Simulation summary

formula & space group & system & method & result \\
\hline
SrMgCu2 & Pmmn & - & DFT (r2SCAN) & number of electrons in occupied 3d states per Cu atom 9.9; occupied Cu 3d band center relative to the Fermi level -3.03 eV \\
tetragonal Ag$_{2}$InSe$_{4}$Te & I$\bar{4}$m2 & - & DFT (r2SCAN) & electronic density of states at the Fermi level N(E$_{F}$) 0.28 per eV per atom \\
monoclinic FeRuSb$_{2}$V$_{2}$ & Pm & - & DFT (r2SCAN) & D(E$_{F}$) with spin-orbit interaction 0.07 per eV per atom \\
Sr4CoRuO8 & Cmmm & 99Ru Mössbauer spectrum & DFT (r2SCAN) & Ru Mössbauer shift δ (w.r.t. Ru metal) 0.05 mm/s; Ru quadrupole coupling constant 0.27 mm/s; Ru-site V$_{zz}$ 3.46 ×10²¹ V/m²; (V$_{xx}$ − V$_{yy}$)/V$_{zz}$ at the Ru site 0.02 \\